First-principles data

Sc2RuGeSi (C2/m, No. 12), (010) slab, 4.0 Å film; HSE; calculated band gap 0.0 eV
NiAgCu5 (I4mm, No. 107), neutral V_Cu defect (site 4 of 5), 35-atom cell; r2SCAN+SOC; density of states within about 0.4 eV of the Fermi level 0.543 states/eV per atom
CaOBr (C2/m, No. 12), neutral H_i defect, 24-atom cell; r2SCAN+D4; net spin moment of the cell 0.983 μB; largest spin moment on one atom 0.088 μB
VHf2NbC4 (C2/m, No. 12), (010) slab, 6.3 Å film; GGA-PBEsol; mean distance to the nearest neighbour 2.042 Å; distance between the film's outermost nuclei 4.663 Å; shortest distance between two atoms 1.922 Å
Ta2MoRh9 (P4/mmm, No. 123), neutral V_Ta defect, 48-atom cell, from the pure elements; r²SCAN; formation energy 4.0 eV
Mg3WO6 (R-3, No. 148); WC (remark: doubtful: it includes the strain energy of another functional's geometry); formation energy -2.6 eV per atom
CaY2O4 (Cmcm); WC; calculated widest gap near the Fermi level 3.076 eV; calculated gap between filled and empty levels 3.076 eV
CdIn4Sb4Se (Cm, No. 8), neutral V_Sb defect (site 1 of 4), 30-atom cell; DFT-LDA; calculated gap between filled and empty levels 0.000 eV
Al5InPAs5 (R3, No. 146); HSE; formation energy -0.6 eV per atom
CrB-type yttrium monosilicide, (001) slab, 5.7 Å film; r²SCAN; mean distance to the nearest neighbour 2.690 Å; distance between the film's outermost nuclei 3.961 Å; shortest distance between two atoms 2.410 Å
MgZn7O8 (Cm, No. 8), neutral V_Zn defect (site 6 of 7), 32-atom cell, from the pure elements; r²SCAN; formation energy 6.1 eV
RuRhAl2 (P4/mmm, No. 123); AM05; volume 13 Å³ per atom
HgZnSeTe (P3m1), (11-20) surface, 8.6 Å film; HISS; ionization potential 6.0 eV
chalcopyrite BeSiP2; HSE; volume 17 Å³ per atom
NbFeNiGa (I-4m2, No. 119), neutral Fe_Nb defect, 32-atom cell, from the pure elements; GGA-PBEsol; formation energy 0.8 eV
Ga8P5Sb3 (R3, No. 146), neutral Sb_Ga defect (next to 4 P), 32-atom cell, from the pure elements; DFT-LDA (remark: doubtful: it includes the strain energy of another functional's geometry); formation energy 0.7 eV